When monoclinic Al7Ni2Nb2Ta (space group #8) (at 4 GPa) is calculated with r2SCAN, the volume is 14.6 Å³/atom. When In2S2Te (space group R3m) (-1.5% uniaxial strain along [0001]) is calculated with r2SCAN+D3(BJ), the mean transverse strain is 0.255 %. When tetragonal IrZr (space group #123) is calculated with HSE06, the density of states within about 0.2 eV of the Fermi level is 0.595 states/eV per atom and the mean Fermi velocity is 6.929 10⁵ m/s. When tetragonal In5LiS4Se4 (space group #111) (-1% uniaxial strain along [110]) is calculated with GW (G0W0 from HSE06), the computed band gap is 2.48 eV.